Bi2SCl (R-3m, no. 166), temperature: 300 by r²SCAN → undoped Seebeck coefficient at room temperature on which both scattering models agree 20 uV/K